{"formula": "Al1 Ga5 N6", "sg": "Cm, #8", "case": "neutral N-site vacancy (site 2 of 6), supercell size: 36 atoms, reference: pure elements", "xc": "DFT-PBE", "formation energy E_f [eV]": 3.68}
{"formula": "Ge1 Si1", "sg": "Pmm2, #25", "case": "(010) facet, hydrogen-terminated film, 5.9 Å thick", "xc": "DFT-PBE", "centre-to-centre vertical distance between the film's highest and lowest atoms other than hydrogen [angstrom]": 3.944, "minimum pair distance r_min (H atoms omitted) [angstrom]": 2.356}
{"formula": "C1 N4 Zr5", "sg": "I4/mmm, #139", "case": "(110) facet, 4.6 Å thick film", "xc": "DFT-PBE", "specific surface energy [J/m2]": 1.48}
{"formula": "ZrSi", "case": "(010) film, about 8 Å thick, with Sn for the outermost Si", "xc": "HSE03", "calculated band-gap energy [eV]": 0.00}
{"formula": "Ge5 Si1", "sg": "Imm2, #44", "case": "(010) facet, hydrogen-terminated film, 6.0 Å thick", "xc": "HSE06@PBE", "calculated band-gap energy [eV]": 1.98}
{"formula": "monoclinic zirconium(IV) oxide", "sg": "P2_1/c, #14", "case": "(010) facet, 5.2 Å thick film", "xc": "DFT-PBE", "mean nearest-neighbor separation [angstrom]": 1.982, "distance between the top and bottom atomic planes of the slab [angstrom]": 4.152, "minimum nearest-neighbour distance [angstrom]": 1.937}
{"formula": "GeSi5N8", "sg": "R-3m", "case": "C substituting for N (next to 4 Si), 1 in 16", "xc": "MACE-MPA-0 (machine-learned potential)", "substitutional energy [eV]": 2.68}
{"formula": "YScTa2O8", "sg": "P2", "xc": "r²SCAN+D3(BJ)-ATM", "m_h* (harmonic average over directions) [mₑ]": 2.458}
{"formula": "Cu3 S3 Se1 Ta1", "sg": "R3m, #160", "xc": "PET-OMAD-S+D3(BJ) (machine-learned potential)", "aggregate shear-wave velocity V_S [km/s]": 2.120, "Debye temperature Θ_D from the average sound velocity [K]": 261.9}
{"formula": "columbite titanium(IV) oxide", "case": "(100) facet, 4.5 Å thick film", "xc": "DFT-PBE", "conduction band minimum below the vacuum level [eV]": 4.79, "lab value": "TiO2 (phase not stated): electron affinity 4.1 eV"}
{"formula": "phosphorus(III) iodide (PI3)", "sg": "R-3, #148", "xc": "PBE+D3(BJ)", "calculated band-gap energy [eV]": 1.93}
{"formula": "Hf2 Se10 Ta2 Ti1", "sg": "P3m1, #156", "xc": "PBE+D3(BJ)", "cell length a [angstrom]": 3.558, "lattice parameter c [angstrom]": 30.25}